With rev-vdW-DF2, we obtain for the reaction Hf(N(CH3)2)2N* → Hf(N(CH3)2)N* + N(CH3)2* on Hf/N-terminated HfN(100) (remark: the saddle has no imaginary mode on a rigid slab; the program warned about an electronic state) a Hf-N bond length in the transition state (breaking bond) of 3.52 Å, a net QTAIM charge on the adsorbate in the transition state of -1.13 e and a ZPE correction to the forward barrier of -0.05 eV.